Task: estimate the LDA result for Pca2₁ ZrO$_2$ with 3.12% Ba on cation sites, compensated by vacancies on 1.56% of O sites ((111) film at -1% biaxial strain, one quasi-random Zr31BaO63 cell, single domain, axis 1 the long one and 3 along the polarization as counted from fluorite) (remark: not checked against measurements).
Answer: elastic tensor component C$_{11}$ 399 GPa, elastic tensor component C$_{22}$ 356 GPa, elastic tensor component C$_{33}$ 340 GPa, elastic tensor component C$_{23}$ 118 GPa, elastic tensor component C$_{13}$ 129 GPa and elastic tensor component C$_{12}$ 163 GPa

Task: estimate the HSE06 result for polar orthorhombic (Pca21) HfO2 with In on 6.25% of the cation sites and Ta on 6.25% of the cation sites (stress-free, one quasi-random Hf28In2Ta2O64 cell, single domain, axis 1 the long one and 3 along the polarization as counted from fluorite) (remark: not checked against measurements).
Answer: elastic tensor component C$_{11}$ 349 GPa, elastic tensor component C$_{22}$ 413 GPa, elastic tensor component C$_{33}$ 405 GPa, elastic tensor component C$_{23}$ 132 GPa, elastic tensor component C$_{13}$ 96 GPa and elastic tensor component C$_{12}$ 136 GPa